Computed values

Crystal & Case & Method & Remark & Valence-band maximum (VBM) of the upper half-slab on the absolute vacuum scale [eV] & LUMO energy of the top half of the slab with respect to the vacuum level [eV] \\
\hline
restructured, fluorinated β-Ga2O3(010) surface bearing terminal and bridging fluorine, after uptake of 5.8 HF molecules per nm² & A = 1.37 nm² per surface cell & HSE06//r2SCAN+rVV10 & a rebuilt layer, which a real surface needn't reach & -8.61 & -3.99 \\